Simulation summary

Task: estimate the GGA-PBEsol result for N₃VZr₂ [P-3m1, No. 164] (remark: doubtful).
Answer: density of electronic states g(E) within roughly 0.2 eV on either side of the Fermi level 0.500 states/eV per atom

Q: What does GGA-PBEsol give for LuO₃Y [R32, No. 155]?
A: The lowest zone-center optical phonon frequency (negative if imaginary) is 131.8 cm^-1, the direction-averaged optical dielectric constant is 4.285, the isotropically averaged refractive index n(λ → ∞) is 2.070 and the signed birefringence (n_ε − n_ω) is -0.062.

Q: What does MACE-MPA-0+D3(BJ) (machine-learned potential) give for GeO₄Si [Cmmm, No. 65] (ε_[100] = -2%, uniaxial)?
A: The volume is 8.6 Å3/atom.

Q: What does GGA-PBE give for Li₃PS₂Se₂ [P2₁, No. 4]?
A: The ΔE_f is -0.84 eV/atom.

Task: estimate the SevenNet-l3i5 (machine-learned potential) result for CoMnTe [F-43m, No. 216].
Answer: ΔE_f -0.14 eV/atom

Q: What does GGA-PBE give for VMn6Sn6 [P6/mmm]?
A: The unit-cell parameter a is 5.373 Å and the c is 8.980 Å.

Q: What does PET-OMat-S (machine-learned potential) give for Al₃Fe₃O₄S₄ [R3m, No. 160]?
A: The elastic constant C44 is 48.17 GPa.

Task: estimate the LDA result for HfO₆TiV [P3m1, No. 156] (at a pressure of 15 GPa).
Answer: unit-cell parameter a 3.370 Å, c 8.057 Å, D_calc 7.824 g/cm³, mean NN distance 1.991 Å, shortest V–neighbor distance in the first coordination shell 1.903 Å and maximum distance from V to its first-shell neighbors 2.027 Å